Simulation summary

Formula, Case, Theory, Remark, Final-state contribution to the Zn 2p3/2 core-level shift relative to the substrate peak [eV]
"ZnO(0001) (wurtzite, hydroxylated, 5.6 bridging OH/nm²)", "surface Zn atom (bonded to 4 O; 1.3 Å below the adsorbate-free surface's top heavy atom; one of 2 alike) beside intact adsorbed H2O2, coverage 0.92 per nm²", r2SCAN ΔSCF on r2SCAN+rVV10 geometries, "the slab has an unscreened polarization field; at best metastable, as a reacted form is lower; a bond of the surface opens", 0.21